We ran r2SCAN+U on lithium manganese ruthenium oxide (Li₃MnRuO₆) [C2] and found that its average spin moment per Mn atom including induced moments is 3 Bohr magnetons and its average spin moment per Ru atom including induced moments is 3 Bohr magnetons.

We ran r2SCAN+U on CuZnGe₂O₆ [C2/c] and found that its average spin moment per Cu atom including induced moments is 1 Bohr magnetons.

When strontium copper rhodium oxide (Sr₂CuRhO₆) [I4/m] is calculated with r²SCAN, the average spin moment per Cu atom including induced moments is 1.41 Bohr magnetons and the average spin moment per Rh atom including induced moments is 2.58 Bohr magnetons.

We ran r²SCAN on TiVGeN [P3̄m1] (remark: With all its spins parallel, the crystal lies 9.7 meV per spin above this order in r2SCAN, which is far less than in the model. So its spins don't follow the model, and none of these values can be relied on) and found that its average spin moment per V atom including induced moments is 0.94 Bohr magnetons.

When zirconium titanium antimonide (Zr₃Ti₂Sb₃) [P6₃/mcm] is calculated with r²SCAN (remark: With all its spins parallel, the crystal lies 1.4 meV per spin above this order in r2SCAN, which is far less than in the model. So its spins don't follow the model, and none of these values can be relied on), the average spin moment per Ti atom including induced moments is 0.79 Bohr magnetons.

We ran r²SCAN on Hf₂CrPd intermetallic [P4/mmm] and found that its average spin moment per Cr atom including induced moments is 1.08 Bohr magnetons.

We ran r2SCAN+rVV10 on manganese aluminum telluride (MnAl₂Te₄) [Fd3̄m] and found that its average spin moment per Mn atom including induced moments is 5 Bohr magnetons.

We ran r2SCAN+U on Sr₂CoTeO₆ [P2₁/c] and found that its average spin moment per Co atom including induced moments is 3 Bohr magnetons.

We ran r2SCAN+U on potassium cobalt fluoride (K₂CoF₆) [Fm3̄m] and found that its average spin moment per Co atom including induced moments is 1 Bohr magnetons.

We ran r²SCAN on LiRuF6 [R-3] and found that its average spin moment per Ru atom including induced moments is 3 Bohr magnetons.

We ran r²SCAN on Tb₂Co₂Al intermetallic [Immm] and found that its average spin moment per Co atom including induced moments is 0.76 Bohr magnetons.

We ran r2SCAN+U on bismuth nickel tin oxide (Bi₂NiSnO₆) [P2₁/c] and found that its average spin moment per Ni atom including induced moments is 2 Bohr magnetons.

We ran r2SCAN+rVV10 on Na2OsBr6 [P21/c] and found that its average spin moment per Os atom including induced moments is 2 Bohr magnetons.

When magnesium indium fluoride (MgInF₆) [Fm3̄m] is calculated with r²SCAN, the average spin moment per F atom including induced moments is 0.17 Bohr magnetons.

We ran r²SCAN on La2Co2In2C [C2/m] (remark: With all its spins parallel, the crystal lies 5.2 meV per spin above this order in r2SCAN, which is far less than in the model. So its spins don't follow the model, and none of these values can be relied on) and found that its average spin moment per Co atom including induced moments is 0.48 Bohr magnetons.

When K₅CoPoO₂ [P4/mmm] is calculated with r2SCAN+rVV10, the average spin moment per Co atom including induced moments is 2 Bohr magnetons.

We ran r²SCAN on Ca4CrN4 [P-1] and found that its average spin moment per Cr atom including induced moments is 2 Bohr magnetons.

When NbVIrPt intermetallic [Pmmm] is calculated with r²SCAN, the average spin moment per V atom including induced moments is 1.34 Bohr magnetons.

When barium magnesium rhenium oxide (Ba₃MgRe₂O₉) [P3̄m1] is calculated with r²SCAN, the average spin moment per Re atom including induced moments is 1.5 Bohr magnetons.

We ran r2SCAN+U on potassium chromium titanium oxide (K₃Cr₃TiO₈) [R3̄m] and found that its average spin moment per Cr atom including induced moments is 3 Bohr magnetons.

When Ti₂Nb₅ intermetallic [I4/mmm] is calculated with r²SCAN, the average spin moment per Ti atom including induced moments is 1.22 Bohr magnetons.

When barium scandium molybdenum oxide (Ba₂ScMoO₆) [I4/mmm] is calculated with r2SCAN+U, the average spin moment per Mo atom including induced moments is 1 Bohr magnetons.

When WCrNiIr intermetallic [Pmmm] is calculated with r²SCAN, the average spin moment per Cr atom including induced moments is 1.01 Bohr magnetons.

We ran r2SCAN+rVV10 on indium chromium selenide (InCrSe₃) [P2₁/m] and found that its average spin moment per Cr atom including induced moments is 3 Bohr magnetons.